Simulation summary

Task: estimate the r²SCAN result for LuYAl₂O₆ (space group R3, #146).
Answer: E_form -3.58 eV/atom

Q: What does r²SCAN give for Ca₂AgSi₂ (space group Cmcm, #63)?
A: The E_form is -0.48 eV/atom.

Task: estimate the r²SCAN result for SmNi4Sn (space group F-43m).
Answer: E_form -0.29 eV/atom

Q: What does r2SCAN+rVV10 give for ordered Rb₀.₂₅K₀.₇₅Se (space group C2, #5)?
A: The E_form is -1.08 eV/atom.